Calculated properties

DFT (PBE) gives a sheet of InTe (+1% biaxial strain in its plane) a hole effective mass (harmonic mean over directions) of 2.457 m_0, a strain energy per atom of 1.096 meV/atom and a mean normal membrane stress (tension positive) of 0.496 N/m.
DFT (PBEsol) gives Mg3CdO4 in Pm-3m (+2% biaxial strain in the (001) plane, other dimensions held) (remark: doubtful) a hole effective mass (harmonic mean over directions) of 0.617 m_0.
GLLB-SC gives cesium oxide (CsO) in Immm, orthorhombic (+2% uniaxial strain along [001]) a hole effective mass (harmonic mean over directions) of 1.978 m_0.
GFN1-xTB (tight binding) gives ordered Sn0.1Si0.4Ge0.5 in I-4, tetragonal a hole effective mass (harmonic mean over directions) of 0.168 m_0, a modulus of rigidity (Hill average) of 36.38 GPa, an aggregate Young's modulus Y (VRH) of 94.19 GPa, a stiffness matrix element C11 of 118.3 GPa and a stiffness matrix element C12 of 51.60 GPa.
PBE+U gives TiSnSi2O8 in Immm, orthorhombic a hole effective mass (harmonic mean over directions) of 1.623 m_0.
DFT (r2SCAN) gives Na2La2Si3O10 in I4/mmm (-1.6% biaxial strain in the (001) plane) a hole effective mass (harmonic mean over directions) of 1.249 m_0, a strain energy per atom of 6.793 meV/atom and a mean in-plane stress (negative in compression) of -6.545 GPa.
DFT (r2SCAN) gives lutetium yttrium aluminum oxide (LuYAl2O6) in Imm2, orthorhombic (remark: doubtful) a hole effective mass (harmonic mean over directions) of 1.053 m_0.
DFT (PBE) predicts that magnesium vanadium oxide (Mg4V2O9) in P-3c1, trigonal (remark: doubtful) has a hole effective mass (harmonic mean over directions) of 1.174 m_0.
DFT (r2SCAN) gives CaF2 in Fm-3m (+6.75% shear strain between [001] and [110]) (remark: doubtful) a hole effective mass (harmonic mean over directions) of 1.997 m_0.
DFT (PBE) gives cadmium chloride (CdCl2) in P42/mnm, tetragonal a hole effective mass (harmonic mean over directions) of 1.877 m_0.
GLLB-SC gives BaSrHf2O6 in P4/mmm (+1% biaxial strain in the (100) plane) (remark: doubtful) a hole effective mass (harmonic mean over directions) of 1.636 m_0.
DFT (LDA) gives Te3Cl2 in P21/c, monoclinic (remark: doubtful) a hole effective mass (harmonic mean over directions) of 1.817 m_0.
DFT (LDA) predicts that ordered Hf0.5Zr0.5SSe in P3m1, trigonal (+1.2% biaxial strain in the (0001) plane) has a hole effective mass (harmonic mean over directions) of 0.466 m_0, a strain energy per atom of 3.208 meV/atom and a mean in-plane stress (negative in compression) of 1.881 GPa.
mBJ predicts that β-Sn3N4 (remark: doubtful) has a hole effective mass (harmonic mean over directions) of 2.979 m_0.
PBEsol+D3 predicts that copper indium aluminum oxide (Cu3In2AlO6) in C2/m, monoclinic (remark: doubtful) has a hole effective mass (harmonic mean over directions) of 1.293 m_0.
rev-vdW-DF2 predicts that ordered Sn0.25Ge0.75S in Pm, monoclinic (on the lattice of SnGe3Se4) (remark: doubtful) has a hole effective mass (harmonic mean over directions) of 0.716 m_0.
DFT (LDA) predicts that wurtzite AlN in P63mc (at 12 GPa) has a hole effective mass (harmonic mean over directions) of 0.691 m_0.
DFT (PBE) predicts that CaCd2ZnO4 in P1 (remark: doubtful) has a hole effective mass (harmonic mean over directions) of 0.583 m_0.
DFT (r2SCAN) gives Hf2N2O in C2/c, monoclinic (-3% biaxial strain in the (001) plane, other dimensions held) (remark: doubtful) a hole effective mass (harmonic mean over directions) of 0.711 m_0.
LAK gives tantalum oxide (Ta2O5) in Pmmn, orthorhombic (on the lattice of V2O5) a hole effective mass (harmonic mean over directions) of 1.790 m_0.
DFT (r2SCAN) predicts that ordered ZnS0.5Se0.5 in P3m1, trigonal (+1% biaxial strain in the (11-20) plane) has a hole effective mass (harmonic mean over directions) of 0.412 m_0, a strain energy per atom of 1.657 meV/atom and a mean in-plane stress (negative in compression) of 1.308 GPa.
DFT (PBEsol) gives scandium indium oxide (ScInO3) in R32, rhombohedral (+3% biaxial strain in the (0001) plane) a hole effective mass (harmonic mean over directions) of 2.353 m_0, a strain energy per atom of 21.37 meV/atom and a mean in-plane stress (negative in compression) of 9.440 GPa.
DFT (PBE) gives ordered CuAl0.25Ga0.75O2 in P-3m1, trigonal (remark: doubtful) a hole effective mass (harmonic mean over directions) of 1.789 m_0.
DFT (PBE) gives ordered Cd0.25Mg0.75S0.25Te0.75 in Pmm2, orthorhombic a hole effective mass (harmonic mean over directions) of 0.562 m_0.
DFT (PBEsol) gives ZrSi2O6 in C222, orthorhombic (at 2 GPa) (remark: doubtful) a hole effective mass (harmonic mean over directions) of 1.874 m_0.
DFT (PBE) gives Ga2AlN3 in Cm a hole effective mass (harmonic mean over directions) of 0.669 m_0.
DFT (PBEsol) predicts that indium scandium fluoride (InScF6) in P-3m1, trigonal (on the lattice of YScF6) (remark: doubtful) has a hole effective mass (harmonic mean over directions) of 5.568 m_0.
DFT (PBEsol) predicts that ordered Cd0.75Zn0.25S in Pm, monoclinic (+1% biaxial strain in the (001) plane, other dimensions held) has a hole effective mass (harmonic mean over directions) of 0.312 m_0, a strain energy per atom of 1.673 meV/atom and a mean in-plane stress (negative in compression) of 1.419 GPa.
DFT (r2SCAN) gives ordered In0.75Al0.25P0.5As0.5 in Cm, monoclinic a hole effective mass (harmonic mean over directions) of 0.169 m_0.
DFT (r2SCAN) gives ordered In0.2Ga0.8As in I-4m2, tetragonal a hole effective mass (harmonic mean over directions) of 0.096 m_0.
LDA+U predicts that TaSbO5 in I4mm, tetragonal (remark: doubtful) has a hole effective mass (harmonic mean over directions) of 1.449 m_0.
DFT (PBEsol) gives potassium lanthanum titanium oxide (KLaTi2O6) in Amm2, orthorhombic (-1% uniaxial strain along [100]) (remark: doubtful) a hole effective mass (harmonic mean over directions) of 1.208 m_0.